formula & space group & method & remark & highest zone-center phonon [cm⁻¹] \\
\hline
VMnCoSi & F-43m & DFT-PBEsol & without LO-TO splitting & 352 \\
V-Co-Ni compound VCo$_{3}$Ni$_{3}$ & P6$_{3}$/m, no. 176 & SevenNet-l3i5 (machine-learned potential) & without LO-TO splitting & 298 \\
Fe-Co-Pt-Ni compound FeCoPtNi & I-4m2, no. 119 & PET-OMat-S (machine-learned potential) & without LO-TO splitting & 227 \\
hafnium arsenide (Hf$_{2}$As) & P-62m, no. 189 & PET-OMAD-S (machine-learned potential) & without LO-TO splitting & 277 \\
silver cobalt fluoride (AgCoF$_{4}$) & Cmmm, no. 65 & MACE-MPA-0 (machine-learned potential) & not the ground state; without LO-TO splitting & 436 \\
FeCoGa & I4mm & MACE-MPA-0 (machine-learned potential) & without LO-TO splitting & 220 \\
Hf3Zr2Se10 & C2/m & MACE-MPA-0+D3(BJ) (machine-learned potential) & without LO-TO splitting & 230 \\
cesium sodium titanium chloride (Cs$_{2}$NaTiCl$_{6}$) & Fm-3m, no. 225 & DFT-PBEsol & without LO-TO splitting & 301 \\
Y4NbN5 & I4 & PET-OMat-S (machine-learned potential) & without LO-TO splitting & 496 \\
Zr-Nb-Zn compound Zr$_{4}$NbZn$_{5}$ & P4/mmm, no. 123 & PET-MAD-S 1.6 (machine-learned potential) & without LO-TO splitting & 203 \\
Nb-Sn compound Nb$_{2}$Sn$_{3}$ & Cmce, no. 64 & PET-OMat-S (machine-learned potential) & without LO-TO splitting & 242 \\
Ta-Nb-Ru compound Ta$_{2}$Nb$_{3}$Ru & Cmmm, no. 65 & SevenNet-0 (machine-learned potential) & without LO-TO splitting & 168 \\
Hf-Nb-Ag compound HfNbAg & P4/nmm, no. 129 & PET-OMat-S (machine-learned potential) & without LO-TO splitting & 216 \\
Ti-In compound TiIn$_{3}$ & I4/mmm, no. 139 & DFT-PBEsol & without LO-TO splitting & 196 \\
Co-Pt-Cu compound CoPt$_{2}$Cu$_{2}$ & R3m, no. 160 & MACE-MPA-0 (machine-learned potential) & without LO-TO splitting & 234 \\
barium gallium germanide (BaGa$_{2}$Ge$_{2}$) & Cmcm, no. 63 & DFT-PBEsol & without LO-TO splitting & 247 \\
francium sodium iodide (Fr$_{2}$Na$_{3}$I$_{5}$) & C2/m, no. 12 & DFT-PBEsol & without LO-TO splitting & 155 \\
magnesium mercury zinc telluride (MgHg$_{2}$Zn$_{2}$Te$_{5}$) & Imm2, no. 44 & DFT-PBEsol & without LO-TO splitting & 278 \\
SnGe$_{2}$Te$_{6}$ & C2/c, no. 15 & PET-OMat-S (machine-learned potential) & without LO-TO splitting & 206 \\
manganese tantalum oxide (Mn$_{2}$Ta$_{2}$O$_{7}$) & C2/m, no. 12 & MACE-MPA-0 (machine-learned potential) & not the ground state; without LO-TO splitting & 867 \\
Pd-Cu-Zn compound PdCu$_{4}$Zn$_{5}$ & P4/mmm, no. 123 & DFT-PBEsol & without LO-TO splitting & 209 \\
Co-Ga-Al compound Co$_{6}$GaAl$_{5}$ & Cmmm, no. 65 & MACE-MPA-0 (machine-learned potential) & without LO-TO splitting & 370 \\
titanium niobium carbide (Ti$_{3}$Nb$_{2}$C$_{4}$) & C2/m, no. 12 & PET-OMat-S (machine-learned potential) & without LO-TO splitting & 683 \\
YTlGeBr$_{6}$ & P312, no. 149 & DFT-PBEsol & without LO-TO splitting & 199 \\
Mn2Pt5Zn & Pbam & DFT-PBEsol & without LO-TO splitting & 227 \\
Pd-Au-In compound Pd$_{2}$Au$_{3}$In$_{2}$ & C2/m, no. 12 & MACE-MPA-0 (machine-learned potential) & without LO-TO splitting & 145 \\
magnesium yttrium sulfide (MgY$_{2}$S$_{3}$) & I4/mmm, no. 139 & DFT-PBEsol & without LO-TO splitting & 317 \\
PbSnSSe & R-3m & MACE-MPA-0 (machine-learned potential) & without LO-TO splitting & 222 \\
Sr-Pt-Zn compound SrPtZn & P-62m, no. 189 & DFT (LDA) & without LO-TO splitting & 191 \\
Fe-Co-Ga compound FeCo$_{3}$Ga$_{2}$ & P4/mmm, no. 123 & DFT-PBEsol & without LO-TO splitting & 290 \\
Co-Pd-Ni compound Co$_{3}$Pd$_{2}$Ni$_{3}$ & R3m, no. 160 & EAM (force field) & without LO-TO splitting & 304 \\
barium yttrium sulfide (Ba$_{2}$YS$_{3}$) & P-3m1, no. 164 & DFT-PBEsol & without LO-TO splitting & 254 \\